Computed values

* α-cristobalite SiO2(101) with 4.9 single silanols per nm², band of the Si-O stretch of OH bonded to Hf and Si (one mode per cell) at the reacting site before the step O-HfCl3* + N2H4 → O-HfCl2(NHNH2)* + HCl (earlier: HfCl4 binds at O-H and loses Cl as HCl), 1.6 nm² cell: PBEsol (remark: not checked against measurements; less sure, as it couples to atoms that were held; rough, from few k-points) infrared intensity per cell, sum of the two in-plane polarizations 440 km/mol